With r²SCAN, we obtain for Co4Ir5 [Immm] a net magnetic moment μ of 0.00 μB/atom.

Calculations on In18Mo2TeO36 [P-3] with HSE06 yield a net magnetic moment μ of 0.00 μB/atom.

With r²SCAN, we obtain for Ca7Ce8CrRe8H48 [F-43m] (remark: the magnetic order is undecided) a net magnetic moment μ of 0.17 μB/atom.

Calculations on Y3W(PO4)4 [P1] with r²SCAN (remark: the magnetic order is undecided) yield a net magnetic moment μ of 0.12 μB/atom.